First-principles data

| crystal | space group | method | ΔHf [eV atom⁻¹] |
|---|---|---|---|
| Ti4CoN2 | Cmcm | r2SCAN | -1.29 |
| BiTa7O19 | P-6c2 | HSE06 | -2.79 |